Computed values

With r2SCAN, we obtain for AuSn (P63/mmc) (structure type NiAs, shear plane (0001), shear direction [2-1-10], other σij = 0) (remark: past the first instability in r2SCAN) an Au-Sn bond length (most elongated bond of this type) under a shear strain of 17.5% of 3.115 Å, an Au-Sn bond length (most elongated bond of this type) under a shear strain of 21% of 3.170 Å, an Au-Sn bond length (most elongated bond of this type) under a shear strain of 22.4% of 3.192 Å, an Au-Sn bond length (most elongated bond of this type) under a shear strain of 24.5% of 3.225 Å and an Au-Sn bond length (most elongated bond of this type) under a shear strain of 28% of 3.266 Å.